Simulation summary

According to PBEsol, Al3As3In2Sb2 [Imm2] has a V/N of 27 Å^3/atom.
According to HSE06, Pd6STe5 [R32] has a computed bandgap of 0.0 eV.
According to HSE12, AsCaO6P [P312] has a computed lowest direct bandgap of 7.319 eV.
According to r²SCAN, Au4In3Sb2Sn3 [R3m] has an a-axis length of 4.653 Å, a lattice parameter c of 48.16 Å, a mass density of 9.555 g/cc and an average nearest-neighbor distance of 2.866 Å.
According to PBEsol, Co3Ni4Pd [C2/m] has a formation energy from the elements of 0.0 eV atom⁻¹.
At the r²SCAN level, O2V(R) (under +1.12% shear between [110] and [001]) shows an average nearest-neighbor distance of 1.906 Å, a minimum distance from V to its nearest neighbors of 1.903 Å and a distance from V to its farthest first-shell neighbor of 1.928 Å.
At the r²SCAN+D3(BJ) level, CaCuO2 [P2_1/m] (pressure: 6 GPa) shows an average DOS within approximately ±0.2 eV of the Fermi level of 0.232 states/eV per atom.
At the r²SCAN+D4 level, InSb [Cmcm] shows a computed bandgap of 0.0 eV. In experiments on InSb (sphalerite, F-43m), the band gap is 0.18 eV (at Γ).
According to PET-OMAD-S (machine-learned potential), Bi3In3ZrTe8 [R-3m] has a V/N of 33 Å^3/atom.
According to rSCAN, Ir2RhS8 [P-1] has an average DOS within approximately ±0.4 eV of the Fermi level of 0.323 states/eV per atom.
At the PBEsol level, C7Mo2Ta3V2 [R3m] shows an average DOS within approximately ±0.4 eV of the Fermi level of 0.487 states/eV per atom.
At the AM05+SOC level, Ag5AsGa [P4/mmm] shows an average DOS within approximately ±0.2 eV of the Fermi level of 0.321 states/eV per atom.
At the r²SCAN level, Bi2K2LiRb3 [R-3m] shows a Hill-averaged shear modulus GH of 5.46 GPa, a VRH Young's modulus of 14.20 GPa, an elastic tensor component C11 of 25.78 GPa, an elastic tensor component C12 of 8.67 GPa and an elastic tensor component C13 of 2.07 GPa.
At the r²SCAN+rVV10 level, GeSe3 [P2_1/m] (-1.6% biaxial strain parallel to (001)) shows a V/N of 24 Å^3/atom.
At the r²SCAN level, LaYTa2O8 [C2] shows a formation energy from the elements of -3.6 eV atom⁻¹.
According to optPBE-vdW, YFe2C2 [I4/mmm] has an average DOS within approximately ±0.2 eV of the Fermi level of 0.557 states/eV per atom.